First-principles data

Ti4C3Si in Pmm2 by HISS+SOC -> atomic volume 12.1 Å³/atom
SrSnN2 in I-42d by PBEsol+D3(BJ) -> atomic volume 16.3 Å³/atom
CsCoO2 in P4/nmm by rev-vdW-DF2+U (remark: not the ground state; doubtful: it relaxed to a cell whose proportions differ from the given one's by over 8%) -> total magnetic moment per atom 1.00 μ_B/atom
PbCd3SeTe3 in Pmm2 by PET-MAD-S 1.6 (machine-learned potential) -> formation energy from the elements -0.54 eV atom⁻¹
TaIrCu2 in I4/mmm by DFT-r2SCAN -> volumetric mass density 15.07 g/cm^3, ⟨d_NN⟩ 2.646 angstrom, lattice parameter along the a axis 3.742 angstrom, unit-cell edge length c 7.872 angstrom, avg. NN distance at the Ir site (12 neighbors) 2.692 angstrom
NaSr2AcTeSe3 in Pm by DFT-HSE06 -> atomic volume 32.1 Å³/atom
MgGaAlSeS2Te in P1 by HSE12 -> atomic volume 25.5 Å³/atom
AcSeBr in P4/nmm by DFT-PBEsol -> direction-averaged optical dielectric constant 5.420, mean long-wavelength refractive index 2.328, birefringence Δn (n_e − n_o) -0.136
Be3HgS3Se in R3m by DFT-r2SCAN -> hole effective mass (harmonic mean over directions) 0.423 m_0
Sr2Y3ScO8 in Pmn2_1 by DFT-PBEsol -> direction-averaged optical dielectric constant 4.332, mean long-wavelength refractive index 2.081
Ag4Al3 in Immm, +1% biaxial strain in the (001) plane by DFT-PBEsol -> atomic volume 16.3 Å³/atom
Ba3GeO in Pm-3m by DFT-PBEsol -> polycrystalline longitudinal elastic wave velocity v_l 3.750 km/s, S-wave velocity of the polycrystalline material 2.200 km/s, elastic-constant Debye temperature T_D 234.1 K